{"formula": "In-Ga-Zn oxide (amorphous, 1:2:1 metal atomic ratio)", "case": "O atom (neighbours Ga at 1.89 Å (which has 4 O), In at 2.20 Å (5 O), In at 2.24 Å (5 O); 2.34 Å from the defect) at an O vacancy (charge +1; the missing O was bonded to 3 In; nearest metals In at 2.0 Å, In at 2.2 Å, In at 2.8 Å, Ga at 3.3 Å and Ga at 3.9 Å)", "xc": "LAK on r2SCAN geometries", "remark": "not checked against measurements; a learned potential made the glass; this form is never the stable one in HSE06", "isotropic ¹⁷O hyperfine coupling [MHz]": -78.1, "principal ¹⁷O hyperfine value (smallest in size) [MHz]": -68.1, "principal ¹⁷O hyperfine value (middle in size) [MHz]": -68.7, "principal ¹⁷O hyperfine value (largest in size) [MHz]": -97.5}
{"formula": "breaking of the Ge-Si bond in a cluster model of SiGe, GeF3-SiH3, on reaction with F⁻ in the aqueous phase", "case": "associative attack at 1 molar etchant, with 3 more water molecules included explicitly", "xc": "ωB97M-V/SMD//B3LYP-D4", "remark": "this method missed its lab check; no saddle was found, so a constrained structure stands in for it; in ωB97M-V/SMD it lies below a neighboring minimum, so is no barrier from that side", "Gibbs energy of the first transition state relative to the separated reactants (Ge-F forms, 25 °C) [kJ/mol]": 34.0}